## Zr2PtGa3 (space group P6_3/mmc, No. 194), neutral missing Zr atom (VZr), 36-atom simulation cell, with respect to the elemental phases
optB88-vdW results
remark: doubtful: it includes the strain energy of another functional's geometry
formation energy: 1.8 eV

## ordered Ga0.625Al0.375As0.125Sb0.875 (space group Pmm2, No. 25), neutral missing Ga atom (VGa) (site 2 of 3), 32-atom simulation cell, with respect to the elemental phases
DFT-PBEsol results
remark: doubtful
formation energy: 1.8 eV

## GeSi2 (space group P-4m2), neutral Si vacancy (site 2 of 5), 48-atom cell, Si-rich
PET-MAD-S 1.6 (machine-learned potential) results
formation energy: 3.3 eV

## ordered Ge0.125Si0.875 (space group R3m, No. 160), neutral antisite Si on the Ge sublattice (SiGe) (site 1 of 2), 48-atom host supercell, Ge-rich regime
MS-PBEl results
remark: doubtful: it includes the strain energy of another functional's geometry
formation energy: -0.1 eV

## Sr2AuZn3 (space group Fmmm, No. 69), neutral missing Sr atom (VSr) (next to 4 Au and 8 Zn), 36-atom simulation cell, with respect to the elemental phases
DFT-PBEsol results
formation energy: 2.9 eV

## MgV2HfO6 (space group R3, No. 146), neutral missing O atom (Va_{O}) (site 1 of 2), 40-atom simulation cell, with respect to the elemental phases
DFT-r2SCAN results
formation energy: 6.4 eV

## SrPb3Ti4O12 (space group Amm2, No. 38), neutral native O interstitial (O_{i}), 40-atom simulation cell, with respect to the elemental phases
SevenNet-0+D3(BJ) (machine-learned potential) results
formation energy: 1.4 eV

## Ca3YPt4 (space group I4/mmm, No. 139), neutral missing Ca atom (VCa) (8-fold site), 32-atom simulation cell, with respect to the elemental phases
DFT-HSE06 results
remark: doubtful: it includes the strain energy of another functional's geometry
formation energy: 3.1 eV

## HfNbN2 (space group Pbcm, No. 57), neutral antisite Hf on the Nb sublattice (HfNb), 32-atom simulation cell, with respect to the elemental phases
DFT-r2SCAN results
formation energy: -1.1 eV

## GaAl5Sb6 (space group R3, No. 146), neutral missing Al atom (VAl) (site 1 of 3), 48-atom simulation cell, with respect to the elemental phases
DFT-PBEsol results
formation energy: 2.4 eV

## Hf2Ta3Mo3C8 (space group P1, No. 1), neutral antisite Ta on the Hf sublattice (TaHf) (site 1 of 2), 32-atom simulation cell, with respect to the elemental phases
r2SCAN+SOC results
remark: doubtful: it includes the strain energy of another functional's geometry
formation energy: 0.8 eV

## Pt2Pd5Al (space group Pbam, No. 55), neutral missing Pd atom (VPd) (site 3 of 3), 32-atom simulation cell, with respect to the elemental phases
DFT-HSE06 results
remark: doubtful: it includes the strain energy of another functional's geometry
formation energy: 1.4 eV

## CsRbTeF6 (space group P3, No. 143), neutral Li interstitial defect (Li_{i}), 27-atom simulation cell, with respect to the elemental phases
DFT-PBEsol results
formation energy: -1.1 eV

## Bi3AsSe2 (space group C2/c, No. 15), neutral missing Bi atom (VBi) (site 2 of 2), 36-atom simulation cell, with respect to the elemental phases
DFT-PBEsol results
formation energy: -0.1 eV

## Li3RhH4 (space group Cmcm, No. 63), neutral native Li interstitial (Li_{i}), 48-atom simulation cell, with respect to the elemental phases
DFT (LDA) results
remark: doubtful: it includes the strain energy of another functional's geometry
formation energy: -0.4 eV

## CrGa4 (space group Im-3m, No. 229), neutral antisite Cr on the Ga sublattice (CrGa), 25-atom host supercell, Ga-rich regime
PET-OMat-S (machine-learned potential) results
formation energy: 3.2 eV

## BaPd4SnP2 (space group P4/mmm, No. 123), neutral missing Ba atom (VBa), 32-atom simulation cell, with respect to the elemental phases
DFT-PBEsol results
formation energy: 3.6 eV

## AuCu6Ga (space group P-6m2, No. 187), neutral missing Cu atom (VCu) (site 2 of 2), 24-atom simulation cell, with respect to the elemental phases
SevenNet-l3i5 (machine-learned potential) results
formation energy: 0.6 eV

## Pb7S3Se4 (space group Cm, No. 8), neutral native Pb interstitial (Pb_{i}), 42-atom simulation cell, with respect to the elemental phases
SCAN+rVV10 results
remark: doubtful: it includes the strain energy of another functional's geometry
formation energy: 2.4 eV

## Si7C (space group I-42m, No. 121), neutral missing Si atom (VSi) (site 2 of 3), 32-atom host supercell, Si-rich regime
SOGGA results
formation energy: 3.2 eV

## Sr4MoAlO8 (space group Cmmm), neutral O vacancy (next to 1 Mo), 28-atom cell, from the pure elements
DFT-PBEsol results
formation energy: 5.9 eV

## TaNb5C3 (space group R3, No. 146), neutral missing Ta atom (VTa), 36-atom simulation cell, with respect to the elemental phases
PET-MAD-S 1.6 (machine-learned potential) results
formation energy: 4.5 eV

## GaAl3As2Sb2 (space group R3m), neutral Ga-on-Sb antisite (next to 3 Al and 1 Ga), 32-atom cell, from the pure elements
DFT-PBEsol results
remark: doubtful
formation energy: 1.4 eV

## Hf5Sb3 (space group Fmmm, No. 69), neutral antisite Sb on the Hf sublattice (SbHf) (4-fold site), 32-atom host supercell, Hf-rich regime
optPBE-vdW results
remark: doubtful: it includes the strain energy of another functional's geometry
formation energy: 4.4 eV